Computed values

tetragonal RhSn2 in No. 140, +3% biaxial strain in the (110) plane by r²SCAN => minimum optical phonon frequency ω_min at the Γ point (imaginary modes negative) 78.63 cm^-1
tetragonal Mg3BN3 in No. 123, -3% biaxial strain in the (001) plane by PET-MAD-S 1.6 (machine-learned potential) => strain energy per atom 18.95 meV/atom, average of the two in-plane principal stresses (tension taken as positive) -10.10 GPa
Ag3AsS4 in Pmn21 by r²SCAN+D4 => ΔE_f -0.2 eV atom⁻¹
TiV3 in Fm-3m by PET-MAD-S 1.6 (machine-learned potential) => minimum optical phonon frequency ω_min at the Γ point (imaginary modes negative) 174.9 cm^-1